With DFT-r2SCAN, we obtain for neutral Ni on the W site in WRu2Ni (P4/mmm) (32-atom supercell) a density of states within about 0.4 eV of the Fermi level of 0.789 states/eV per atom.
With rev-vdW-DF2, we obtain for the (001) surface of HfNbSn (I4/mmm) (22.7 Å film) a density of states within about 0.2 eV of the Fermi level of 0.539 states/eV per atom.
Calculations on Au5AgZn4 (P4/mmm) with vdW-DF2 yield a density of states within about 0.4 eV of the Fermi level of 0.251 states/eV per atom.
Calculations on a neutral vacancy on the Zn sublattice in PtCu6Zn (P4/mmm) (32-atom supercell) with r2SCAN+SOC yield a density of states within about 0.4 eV of the Fermi level of 0.300 states/eV per atom.
Calculations on neutral S on the Se site in AlPS2Se2 (P222) (24-atom supercell) with HSE06+D3(BJ) yield a calculated widest gap near the Fermi level of 2.607 eV and a calculated gap between filled and empty levels of 2.607 eV.
With DFT-r2SCAN, we obtain for CdHg2ZnS4(11-20) surface (P3m1) (6.1 Å thick film) a surface energy of 0.33 J/m2.
With DFT-r2SCAN, we obtain for a Ga-on-Cu substitution (site 1 of 2) in luzonite Cu3AsS4 (site fraction 1/12) a lattice constant a of 5.318 Å, a lattice constant c of 10.54 Å, a mean distance from the doped site to its 4 nearest neighbours of 2.277 Å and a change in volume per atom of 2.836 %.
Calculations on Y4ZnGa3(100) surface (Imm2) (4.0 Å thick film) with PET-OMAD-S (machine-learned potential) yield a surface energy of 1.19 J/m2.
Calculations on Cs2PoI6(111) surface (Fm-3m) (20.3 Å thick film) with DFT-PBEsol yield an ionization potential of 5.72 eV.
Calculations on a neutral vacancy on the Zn sublattice (next to 2 Au, 8 Ni and 2 Zn) in Ni6AuZn5 (P2/m) (24 atoms per supercell, pure elements as reference) with DFT-HSE06 (remark: doubtful: it includes the strain energy of another functional's geometry) yield a formation energy of 2.34 eV.
Calculations on MgCN2(11-20) surface (P63/mmc) (4.9 Å thick film) with r2SCAN+rVV10 yield a surface energy of 1.03 J/m2.
Calculations on neutral In on the Rh site in Y3Rh3In2 (P63/mcm) (32-atom supercell) with HSE12s yield a density of states within about 0.4 eV of the Fermi level of 0.524 states/eV per atom.